| crystal | case | method | remark | result |
|---|---|---|---|---|
| gaseous SbH2(NEtMe) | name: (ethylmethylamido)dihydridoantimony | PBE0-D3(BJ)//ωB97X-D3(BJ) | not checked against measurements; the ion is at best metastable | adiabatic ionization energy 7.33 eV; adiabatic electron affinity -0.15 eV; anion vertical detachment energy 1.04 eV |
| gaseous RhO3 | name: rhodium trioxide | B2GP-PLYP-D3(BJ)//ωB97X-D3(BJ) | not checked against measurements; a ground state's spin is unsure | adiabatic ionization energy 11.43 eV |
| gaseous CFBrI2 | name: bromofluorodiiodomethane | ωB97M-V//ωB97X-D3(BJ) | not checked against measurements | adiabatic ionization energy (the cation is rearranged) 9.32 eV; vertical electron affinity 0.91 eV; adiabatic electron affinity 1.76 eV; anion vertical detachment energy 2.67 eV |
| gaseous AsO2 | name: arsenic dioxide | ωB97M-V//ωB97X-D3(BJ) | not checked against measurements | adiabatic ionization energy 10.48 eV; vertical electron affinity 3.34 eV; adiabatic electron affinity 3.56 eV; anion vertical detachment energy 3.69 eV |